First-principles data

Compound, Space group, System, Method, Remark, Result
α-Al2O3, R-3c, "silicon on the aluminum site paired with carbon on the oxygen site, charge -1, C1 symmetry, local vibrational mode: the 2nd highest of 2", DFT (r2SCAN), "its lab check passed, but had no case like this", harm. freq. 961 cm⁻¹; harmonic frequency with the defect's ²⁸Si replaced by ³⁰Si 960 cm⁻¹; harmonic wavenumber ν̃ with the defect's carbon-12 atom replaced by carbon-13 933 cm⁻¹
amorphous 1:1:2 indium-gallium-zinc oxide, -, "Ga atom (bonded to 4 O; 3.00 Å from the defect) at interstitial H (charge -1; as a hydroxyl; nearest metals Zn at 2.4 Å, Ga at 2.6 Å, Ga at 2.7 Å, Zn at 3.0 Å and Ga at 3.0 Å)", LAK on r2SCAN geometries, "such values missed their lab check; a learned potential made the glass; metals trap two of the electrons, and in HSE06 such forms are almost never as stable as charge +1", C_Q(⁷¹Ga) -28.6 MHz
an adlayer of atomic H on Ru(0001), -, 1.02 nm² cell, rev-vdW-DF2, -, "mean reaction energy per adsorbate for forming the adlayer from H2(g), at 1.0 nm⁻² -0.62 eV; mean reaction energy per adsorbate for forming the adlayer from H2(g), at 3.9 nm⁻² -0.62 eV; mean reaction energy per adsorbate for forming the adlayer from H2(g), at 7.9 nm⁻² -0.59 eV; mean reaction energy per adsorbate for forming the adlayer from H2(g), at 9.8 nm⁻² -0.58 eV; mean reaction energy per adsorbate for forming the adlayer from H2(g), at 11.8 nm⁻² -0.58 eV; mean reaction energy per adsorbate for forming the adlayer from H2(g), at 13.8 nm⁻² -0.57 eV"
otherwise clean Si(001)-2×1, -, "reaction Si2H5* → SiH2* + SiH3* (decomposition of an adsorbed fragment; the group's SiH3 moves to a surface Si atom that is three or more bonds from its site, and its Si atom bonds to a surface Si atom that is bonded to its site) at neighbouring atoms of two dimers in one row (Si-Si2H5 and Si-H), 2.36 nm² cell", r2SCAN+rVV10, this method missed its lab check on barriers; a bare dimer is flat rather than buckled in some state; a spin crossing wasn't calculated; an unconfirmed saddle, activation energy 0.74 eV; reverse activation energy 1.57 eV
Mg_Al at the 180° (21-30) domain wall in wurtzite AlN, -, "wall: IDB*, kink spacing: 2½ cells, step: motion of these kinks, biaxial strain normal to polar axis: -2%, defect charge: -1, wall area per defect: 81 Å²", r2SCAN+rVV10, not checked against measurements, clean-wall barrier for an equal wall area 1.251 eV
amorphous indium zinc oxide with an atomic In:Zn ratio of 1:1, -, "In atom (with a share of the trapped electrons; neighbours O at 2.04, 2.15, 2.29 and 2.29 Å; nearest metal Zn at 2.96 Å; 1.92 Å from the defect) at an O vacancy (charge 0; the missing O was bonded to 4 In; nearest metals In at 1.9 Å, In at 2.1 Å, In at 2.2 Å, In at 2.4 Å and Zn at 3.5 Å)", DFT (r2SCAN), not checked against measurements; a learned potential made the glass; it may ionize in a larger cell; with the core hole its sign may differ, "ΔEB(In 1s, initial state) with respect to the pristine-film In average 0.26 eV; In 1s binding energy shift without final-state effects, relative to the same atom in the absence of the defect 0.20 eV"
HCOOH* dissociation to HCOO* + H* at the (111) surface of copper, -, -, r2SCAN+rVV10//rev-vdW-DF2, not checked against measurements, "reaction energy E_rxn, non-interacting separate adsorbates -0.61 eV"
Cu2O(100) with 5.6 bridging OH per nm² (a model of copper's native oxide), -, "reaction butanal → C4H7O* + H* (as an enolate), 1.43 nm² cell, gas at 10 Pa", transition-state theory on HSE06-D3(BJ)//r2SCAN+rVV10, "r2SCAN+rVV10 missed its lab check on sticking probabilities; a by-product's leaving isn't counted; a lower path may exist; the product can fall back, so it assumes a further step that takes 1 s; with estimated vibrations", "log10 of the site-normalised net rate (s⁻¹) at 150 °C, parallel reactions not considered -13.0; log10 of the site-normalised net rate (s⁻¹) at 250 °C, parallel reactions not considered -11.3; log10 of the site-normalised net rate (s⁻¹) at 350 °C, parallel reactions not considered -11.7; log10 of the site-normalised net rate (s⁻¹) at 450 °C, parallel reactions not considered -12.1"
Heusler LiAg2In, Fm-3m, "averaged over orientations, single crystal with fully diffuse surfaces", r2SCAN+SOC + a Boltzmann size-effect model, not checked against measurements; its bulk resistivity comes from a calculation that missed its lab check, resistivity of a 5 nm wide square wire at 295 K 26.0 uOhm cm; resistivity of a 10 nm wide square wire at 295 K 16.6 uOhm cm; resistivity of a 20 nm wide square wire at 295 K 11.9 uOhm cm; resistivity of a 50 nm wide square wire at 295 K 9.15 uOhm cm
SiO2 layer on Si(001), -, "Si dangling bond (backed by three Si, a model of the Pb1 centre) near the interface, 0.6 Å into the Si from interface 2, total charge +1, reaction: Si-H → bare Si + H in a nearby bond", HSE06 + transition-state theory with a kT/h prefactor, one path at one site in one model; this method missed its lab check, "log10 k_−1 (k_−1 in s⁻¹, reverse step, ZPE-corrected) at 125 °C 5.1; log10 k_−1 (k_−1 in s⁻¹, reverse step, ZPE-corrected) at 400 °C 8.5"
Si0.5Ge0.5(100)-(2×1) with its dimer atoms each bearing one Cl, -, "etch step (*Ge)(*GeCl)(*Si)SiCl → the surface without it + SiCl2(g) (SiCl2 leaving, with its neighbour's Cl), surface unit cell of 1.22 nm²", rev-vdW-DF2//r2SCAN+rVV10, r2SCAN+rVV10 missed its lab check on barriers; a lower path may exist; for the first to leave a perfect terrace; one random arrangement of the alloy; other bonds change too; the products lie above the transition state; the saddle covers only part of the step, "effective barrier including desorption, defined as the largest rise from any state to a later state 3.44 eV"
OH⁻-induced B–F cleavage of the [B(OH)F2-F]⁻ anion in water, -, "microsolvated by 3 extra waters, 1 mol/L etchant, direct reaction without forming an adduct, not the most favorable path found", LC-ωPBE-D3(BJ)/SMD//B3LYP-D4, this method missed its lab check; continuum solvation is poor at so high a charge, activation free energy at 25 °C (largest rise from the reactants or any earlier minimum) 141.9 kJ mol⁻¹
the coincidence interface of tetragonal MoSi2(110) with Si-terminated 3C-SiC(111), -, "matched at 4:9 surface cells, rotated by 0.1°, SiC strained by -2% and -2.3%", RPBE, the same calculation in r2SCAN missed its lab check; an idealized interface, W_adh 2.97 J m⁻²
densified amorphous SiO2, -, "one CO2 molecule, at one cell's bottleneck, in a ring of 8 Si and 8 O atoms, centred 1.85 Å from the nearest atom of the undisturbed glass, closest contact C to O 2.39 Å", transition-state theory on r2SCAN+rVV10, not checked against measurements; the glass is a bond-switching model; uncertain by an order of magnitude or more; a real film may be far more permeable, "log10(P in mol/m/s/Pa) for the given cell, dilute-gas regime, 25 °C -51.3; log10(P in mol/m/s/Pa) for the given cell, dilute-gas regime, 200 °C -38.4; log10(P in mol/m/s/Pa) for the given cell, dilute-gas regime, 400 °C -31.7; log10(P in mol/m/s/Pa) for the given cell, dilute-gas regime, 900 °C -24.9"
"H–Ni pair (neutral atoms, isolated)", -, "lowest potential curve found, separated-atom asymptote set to zero", scalar-relativistic PBE0, not checked against measurements, interaction energy at a separation of 0.25 Å 396.5 eV; interaction energy at a separation of 0.3 Å 255.5 eV; interaction energy at a separation of 0.35 Å 169.4 eV; interaction energy at a separation of 0.4 Å 115.3 eV; interaction energy at a separation of 0.45 Å 80.32 eV; interaction energy at a separation of 0.5 Å 57.09 eV
H3O⁺-assisted hydrolysis of Si(CH3)3–NHSiH3 (a cluster mimicking SiCN) at the Si–N bond in water, -, "3 added explicit waters, c(etchant) = 1 mol/L, along the associative path", r2SCAN-D4/SMD//B3LYP-D4, this method missed its lab check; the change with temperature is unreliable; ωB97M-V's Si-N barriers are far below those from measured etch rates, per-bond log10 TST rate (rate in s⁻¹) for 1 M etchant at T = 80 °C 5.4; per-bond log10 TST rate (rate in s⁻¹) for 1 M etchant at T = 160 °C 5.2
"Al-terminated θ-CuAl2(100) with a flat, clean surface", -, "cut leaving the top layer 1.09 Å over a (Al) layer, smallest surface repeat unit", DFT (r2SCAN), not checked against measurements; the bare face reconstructs in a wider cell, probability of electron reflection into another band 0.17
HfO2 (polar orthorhombic Pca2₁) doped with Yb on 6.25% of the cation sublattice and charge-balanced by vacancies on 1.56% of O sites, -, "unstressed, one Hf30Yb2O63 special quasi-random structure, single-domain, long axis labelled 1, positive 3 along the polarization relative to the fluorite parent phase", DFT (r2SCAN), not checked against measurements, "piezoelectric coefficient d33 -1.5 pm/V; piezoelectric coefficient d31 -3.1 pm/V; piezoelectric coefficient d32 -1.8 pm/V; piezoelectric coefficient d15 -3.0 pm/V; piezoelectric coefficient d24 6.6 pm/V; thin-film piezoelectric coefficient d33,f along c, substrate-clamped -2.93 pm/V"
glassy Ga2O3, -, "O atom (bonded to 3 Ga; 3.69 Å from the defect) at an O vacancy (charge 0; the missing O was bonded to 3 Ga; nearest metals Ga at 1.6 Å, Ga at 1.6 Å, Ga at 3.0 Å, Ga at 3.1 Å and Ga at 3.8 Å)", DFT (r2SCAN), such values missed their lab check; a learned potential made the glass, ¹⁷O QCC (C_Q) 4.14 MHz; ηQ 0.30
"aqueous cleavage of the In-O bond of In(OH)2(H2O)-OSn(OH)3 (a cluster model of an oxide of In, Ga, Zn or Sn, such as IGZO or ITO) by OH⁻", -, "3 extra explicit H2O, [etchant] = 1 M, hydrolysis pathway", ωB97M-V/SMD//B3LYP-D4, "this method missed its lab check; the change with temperature is unreliable; the metal has fewer neighbors than in many solids, so may react far more easily than its film; the metal may hold too few waters; ωB97M-V's barriers on metals are below measured ones; forms with a further bridge, which can be much lower, were left out", activation free energy at 80 °C (largest rise from the reactants or any earlier minimum) 40.8 kJ mol⁻¹; per-bond log10 TST rate (rate in s⁻¹) for 1 M etchant at T = 80 °C 6.8
the gas-phase dissociative ionization e⁻ + SnOI2 → SnOI + I⁺ + 2 e⁻, -, -, r2SCAN-D4//ωB97X-D3(BJ), not checked against measurements, thermochemical threshold at 0 K 12.21 eV
polar Pca2₁ orthorhombic Hf0.5Zr0.5O2, -, "(001) thin film, in-plane biaxial strain +1%, one Hf16Zr16O64 quasirandom supercell, homogeneous ferroelectric switching with the path passing through the tetragonal polymorph", r2SCAN+rVV10, -, saddle-point volume per cation site 34.07 Å³; theoretical E_gap (at the transition state) 4.92 eV
amorphous 3:2:1 indium-gallium-zinc oxide, -, "In atom (bonded to 5 O at 2.09 to 2.27 Å), defect-free quenched configuration #1", LAK on r2SCAN geometries, "such values missed their lab check, which had only other elements; a learned potential made the glass", nuclear quadrupole interaction constant C_Q(¹¹⁵In) 263 MHz
"substitutional tin (Sn_Ga) near the interface in an amorphous SiO2-on-InGaZnO4 stack, both layers amorphous", -, "in the amorphous InGaZnO4, 0.2 Å away from interface 1", TASK, one site in one model; shallow levels aren't counted, Fermi-level-independent charge state in the band gap of amorphous InGaZnO4 1 e
gas-phase dissociative electron attachment e⁻ + AlCl(OMe) → AlCl⁻ + OCH3, -, -, r2SCAN-D4//ωB97X-D3(BJ), not checked against measurements, thermochemical threshold at 0 K 2.60 eV
h-BN, -, zinc on the boron site, DD-RSH-CAM, this method missed its lab check on levels, photoluminescence linewidth at 300 K for recombination of a conduction-band electron with the defect in charge state 0 0.72 eV
reaction in which peracetic acid oxidizes the Ge–Si bond of the SiGe model cluster GeH(GeH3)2–SiH3 in water, -, "concerted oxidation with 3 additional explicit waters, etchant concentration 1 mol L⁻¹", r2SCAN-D4/SMD//B3LYP-D4, this method missed its lab check; ωB97M-V's barriers for Ge and SiGe are far above those from measured etch rates, activation free energy at 25 °C (largest rise from the reactants or any earlier minimum) 69.8 kJ mol⁻¹; per-bond log10 TST rate (rate in s⁻¹) for 1 M etchant at T = 25 °C 0.6
CoSi2, Fm-3m, phosphorus on the cobalt site, DFT (r2SCAN), -, relaxation volume V_rel calculated with a supercell of 192 lattice sites 6.5 Å³; d_min(defect–Si) 2.46 angstrom; Bader charge of the P defect atom -1.66 e
electron-impact cracking of SiCl2BrI gas to SiCl2I⁺ + Br + 2e⁻, -, -, PBE0-D3(BJ)//ωB97X-D3(BJ), not checked against measurements, thermochemical threshold at 0 K 11.40 eV
InGaZnO4 (space group R3m) doped with 1.4×10²¹ cm⁻³ Si on 11.1% of the Zn sites, -, "Ga/Zn layer-ordered crystal, periodic neutral dopants, pristine r2SCAN cell, no SOC", LAK on r2SCAN geometries, not checked against measurements, "v_doped/v_undoped (band velocity at the Fermi surface, supercell folding corrected) 0.99; spectral weight of the band crossing EF after unfolding 95 %; contribution of silicon orbitals to the band on the Fermi surface (FS) 0.5 %; projection of the pristine host band onto the atom the dopant replaces, at the Fermi surface 1.2 %"
one Ru atom on free-standing monolayer 1H-MoTe2 with one Te vacancy in the upper face, -, -, HSE06+rVV10 on r2SCAN+rVV10 geometries, the same calculation in r2SCAN+rVV10 missed its lab check, "E_ads at the most favorable site, referenced to the isolated atom, positive for binding 5.22 eV; relative energy of the permeation transition state (reference: isolated atom) -2.07 eV; energy change from an adatom on the pristine sheet to the most stable site -2.76 eV; relative energy of the pass-through transition state (zero: adatom on pristine sheet) 0.39 eV"
gas-phase abstraction Pt(MeCp)(CH3)3 + CH3 → Pt(cyclo[C(CH2)CHCHCHCH])(CH3)3 + CH4, -, -, PBE0-D3(BJ)//ωB97X-D3(BJ), the same calculation in ωB97M-V missed its lab check on activation energies, ΔH‡(298 K) relative to separated reactants on the doublet surface 25.7 kJ mol⁻¹